Simulation summary

According to r2SCAN meta-GGA, the P-decorated Σ7(321)/[$\bar{1}$11] STGB in fcc-Ir (1.21 solute atoms per nm²) (remark: this method missed its lab check) has a strongest-binding-site segregation energy, relative to the most stable site in bulk Ir (negative if bound) of -2.00 eV.